With HSE12s, we obtain for a (100)-oriented slab of CaRuCuSi₂ (about 8 Å thick, with Sr for the outermost Ca) a density of states within about 0.2 eV of the Fermi level of 0.438 states/eV per atom.
Calculations on TaNb₆Mo₂ (space group #12) with r²SCAN+SOC yield a density of states within about 0.2 eV of the Fermi level of 1.039 states/eV per atom.
Calculations on Fe₂CoNi₃ (space group #164) with PBEsol+SOC yield a density of states within about 0.2 eV of the Fermi level of 1.007 states/eV per atom, a largest spin moment on one atom of 2.386 μB and a largest orbital moment on one atom, in size of 0.069 μB.
Calculations on Ti₃In (space group #59) with r²SCAN+rVV10 yield a density of states within about 0.2 eV of the Fermi level of 0.800 states/eV per atom.
With DFT (PBEsol), we obtain for MnCo₃ (space group #187) (remark: doubtful) a density of states within about 0.2 eV of the Fermi level of 1.378 states/eV per atom, a mean Fermi velocity of 2.680 10⁵ m/s, a spin polarisation near the Fermi level of 7.26 %, a shear modulus (Hill average) of 137.4 GPa, a Young's modulus (Hill average) of 346.4 GPa and an elastic constant C11 of 434.1 GPa.
Calculations on La₆PSb₅ (010) (space group #12) (13.5 Å film) with r2SCAN meta-GGA yield a density of states within about 0.2 eV of the Fermi level of 0.213 states/eV per atom.
Calculations on Nb₂VAu (space group #123) with MGGAC yield a density of states within about 0.2 eV of the Fermi level of 0.876 states/eV per atom and a mean Fermi velocity of 3.897 10⁵ m/s.
With r²SCAN+SOC, we obtain for NbW₄Mo₂ (space group #42) a density of states within about 0.2 eV of the Fermi level of 0.402 states/eV per atom.
With DFT (PBEsol), we obtain for Hf₃ZrFe₄ (110) (space group #123) (6.6 Å film) (remark: doubtful) a density of states within about 0.2 eV of the Fermi level of 1.183 states/eV per atom.
With WC, we obtain for a (110)-oriented slab of NiFe (about 9 Å thick ({100} on the underlying cubic axes), with Ru for the outermost Fe) a density of states within about 0.2 eV of the Fermi level of 1.353 states/eV per atom, a spin polarisation near the Fermi level of 7.65 % and a largest spin moment on one atom of 2.573 μB.
Calculations on La₃Zn₂Al (110) (space group #123) (7.8 Å film) with r²SCAN+SOC (remark: doubtful) yield a density of states within about 0.2 eV of the Fermi level of 0.776 states/eV per atom.
With optB88-vdW, we obtain for Hf₃SiN (110) (space group #63) (9.6 Å film) a density of states within about 0.2 eV of the Fermi level of 0.670 states/eV per atom.
Calculations on the (110) surface of V2NbTa2C5 (space group I4/mmm) (8.7 Å film) with optPBE-vdW yield a density of states within about 0.2 eV of the Fermi level of 0.532 states/eV per atom.
Calculations on HfCuZn (10-10) (space group #189) (5.8 Å film) with r2SCAN meta-GGA yield a density of states within about 0.2 eV of the Fermi level of 0.940 states/eV per atom.
With DFT-LDA, we obtain for the (10-11) surface of hexagonal ZrO (space group P-62m) (7.8 Å film) a density of states within about 0.2 eV of the Fermi level of 0.381 states/eV per atom.
Calculations on FeB-type zirconium monosilicide with r2SCAN meta-GGA yield a density of states within about 0.2 eV of the Fermi level of 0.241 states/eV per atom.
With DFT (PBEsol), we obtain for Zr2Ni3CuGa2 (space group P3m1) a density of states within about 0.2 eV of the Fermi level of 0.525 states/eV per atom, a shear modulus (Hill average) of 72.03 GPa, a Young's modulus (Hill average) of 188.1 GPa, an elastic constant C11 of 271.4 GPa, an elastic constant C12 of 123.0 GPa and an elastic constant C13 of 99.27 GPa.
With SOGGA, we obtain for a sheet of MnCoNiSe3 (space group P21/m) (1 layer) (remark: doubtful) a density of states within about 0.2 eV of the Fermi level of 0.655 states/eV per atom, a spin polarisation near the Fermi level of 33.25 % and a largest spin moment on one atom of 3.099 μB.
Calculations on NiHfAs₂ (100) (space group #129) (5.7 Å film) with DFT (PBEsol) yield a density of states within about 0.2 eV of the Fermi level of 0.612 states/eV per atom.
With r²SCAN+D3(BJ), we obtain for BaPtBi₃ (010) (space group #31) (13.1 Å film) a density of states within about 0.2 eV of the Fermi level of 0.429 states/eV per atom.
Calculations on Cr₃N₂ (space group #167) with vdW-DF-C09 yield a density of states within about 0.2 eV of the Fermi level of 0.952 states/eV per atom.
Calculations on the (110) surface of Fe3Al2B2 (space group Cmmm) (14.2 Å film) with DFT (PBEsol) yield a density of states within about 0.2 eV of the Fermi level of 0.690 states/eV per atom, a spin polarisation near the Fermi level of -1.14 % and a largest spin moment on one atom of 1.472 μB.
With r²SCAN+rVV10, we obtain for Ru₄Ni (001) (space group #71) (19.6 Å film) a density of states within about 0.2 eV of the Fermi level of 0.971 states/eV per atom.
Calculations on the (10-11) surface of AgCu2Sn4 (space group R-3m) (7.4 Å film) with HSE06 hybrid DFT yield a density of states within about 0.2 eV of the Fermi level of 0.328 states/eV per atom.